First-principles data

formula; symmetry; case; functional; remark; electron effective mass m* [m₀]; measured
In2GaP3; #44; -; PBE+SOC; -; 0.08; -
AuCuO; #67; -; DFT-PBE; doubtful: the gap is so narrow that the bands may be inverted; 0.50; -
α-Si3N4; P31c; -1% biaxial strain in the (11-20) plane; GFN1-xTB (tight binding); -; 0.86; Si3N4 (amorphous): electron mass 0.5 m_e (film, approximate value)
Hf3ZrO8; P-4m2; -2% biaxial strain in the (001) plane; DFT-PBE; -; 1.10; -
ordered Ge0.25Si0.75; #156; -; GLLB-SC; -; 0.28; -
TaNbV2O10; P4; -; DFT-PBEsol; doubtful; 0.94; -
RbCdF3; #221; (110) plane strained biaxially by -0.75%; DFT-PBE; -; 0.43; -
Mg2Zn4Se3Te3; P3m1; -; DFT-PBE; -; 0.12; -